Computed values

amorphous In-Ga-Zn-O (In:Ga:Zn = 4:2:3), Zn atom (bonded to 3 O; to 4 O without the defect; 2.61 Å from the defect) at an O vacancy (charge +2; the missing O was bonded to 2 In and 2 Zn; nearest metals Zn at 2.3 Å, In at 2.5 Å, Zn at 2.6 Å, In at 3.1 Å and In at 3.3 Å) by r2SCAN (remark: not checked against measurements; a learned potential made the glass; without the cell's charged background, about 0.2 eV higher per unit of positive charge; with the core hole its sign may differ) → Zn 1s binding energy shift in the initial-state approximation, relative to the Zn mean in the pristine film 0.75 eV, defect-induced initial-state shift in the Zn 1s binding energy of the same atom 0.44 eV
amorphous In-Ga-Zn-O (In:Ga:Zn = 1:1:4), Zn atom (bonded to 4 O; 3.29 Å from the defect) at an O vacancy holding one H (charge -1; as H on metal; the missing O was bonded to 1 In, 1 Ga and 2 Zn; nearest metals Zn at 1.6 Å, In at 1.6 Å, Zn at 2.1 Å, Zn at 2.4 Å and Ga at 2.9 Å) by r2SCAN (remark: not checked against measurements; a learned potential made the glass; it may ionize in a larger cell; metals trap two of the electrons, and in HSE06 such forms are almost never as stable as charge +1; without the cell's charged background, about 0.2 eV higher per unit of positive charge; with the core hole its sign may differ) → Zn 1s binding energy shift in the initial-state approximation, relative to the Zn mean in the pristine film -0.36 eV, defect-induced initial-state shift in the Zn 1s binding energy of the same atom -0.04 eV
amorphous form of InGaZnO4, Zn atom (bonded to 4 O; 3.94 Å from the defect) at interstitial H (charge +1; as a hydroxyl; nearest metals Zn at 2.2 Å, Ga at 2.4 Å, In at 2.7 Å, Ga at 2.8 Å and In at 2.9 Å) by r2SCAN (remark: not checked against measurements; a learned potential made the glass; without the cell's charged background, about 0.2 eV higher per unit of positive charge; with the core hole its sign may differ) → Zn 1s binding energy shift in the initial-state approximation, relative to the Zn mean in the pristine film 0.31 eV, defect-induced initial-state shift in the Zn 1s binding energy of the same atom 0.12 eV
amorphous In-Ga-Zn-O (In:Ga:Zn = 2:1:2), Zn atom (bonded to 4 O and 1 H; to 4 O without the defect; 1.80 Å from the defect) at interstitial H (charge -1; as H on metal; nearest metals In at 1.8 Å, Zn at 1.8 Å, In at 3.0 Å, Zn at 3.1 Å and Zn at 3.2 Å) by r2SCAN (remark: not checked against measurements; a learned potential made the glass; usually not the lowest form at this charge; without the cell's charged background, about 0.2 eV higher per unit of positive charge; with the core hole its sign may differ) → Zn 1s binding energy shift in the initial-state approximation, relative to the Zn mean in the pristine film -0.07 eV, defect-induced initial-state shift in the Zn 1s binding energy of the same atom 0.48 eV